| formula | case | functional | remark | average ICOHP of the Cl-Pt bonds for added Cl coordinated to 2 Pt [eV] | mean ICOBI per Cl–Pt bond, added Cl with 2 Pt neighbors |
|---|---|---|---|---|---|
| Pt(111) slab, initially bare, with Cl surface coverage of 5.0 atoms per square nanometre | 0.80 nm^2 surface supercell | r2SCAN+rVV10 | from a provisional projection; r2SCAN+rVV10's magnetism here may be an artefact | -2.09 | 0.31 |